Simulation summary

Calculations on Bi2K2RbNa3 (space group No. 156) with HSE06 yield a theoretical min. direct gap of 0.272 eV. With HSE12, we obtain for ordered AlP0.2Sb0.8 (space group No. 160) (biaxial ε_∥ = +0.5%, (0001) plane) a theoretical min. direct gap of 1.144 eV.